Computed values

- Xe (space group P63/mmc): LDA (VWN) (remark: doubtful: it includes the strain energy of another functional's geometry) energy relative to the fcc structure -1.35 meV/atom
- Ru (space group Im-3m): MACE-MPA-0 (machine-learned potential) energy relative to the fcc structure 507.2 meV/atom
- Kr (space group P6_3/mmc, hexagonal): PBEsol+D3(BJ) energy relative to the fcc structure 0.01 meV/atom